DFT results

crystal	space group	system	theory	remark	work function [eV]
NaCl-type CeO (001) surface	-	14.8 Å film	GAM	-	2.59
Ca2Mg3Y	P4/mmm	(110) surface, 5.4 Å film	HSE06	-	3.21
Sr₂Pd	-	film with its surfaces parallel to the (001) planes, about 10 Å thick, with Ca for the outermost Sr	HSE06	doubtful: this k-mesh is coarse for a metal	2.58
Nb2RuTe4	-	(110) film, about 11 Å thick (on the ordered crystal's own axes), with S for the outermost Te	r2SCAN	-	4.80